r2SCAN+rVV10 on rescaled PBEsol geometries run on titanium (Ti) [P63/mmc, hexagonal], open ledge with line direction [1-100] on the (0001)-oriented surface, 1 ML high, unreconstructed (remark: this method missed its lab check; run without spin, though a magnetic state lies lower) finished: β/β_cp, with β_cp the energy per length of the close-packed steps (A and B in turn) = 1.19, step formation energy β per unit length extrapolated to infinite terrace width from 2.9–8.0 Å wide terraces = 86.9 meV/Å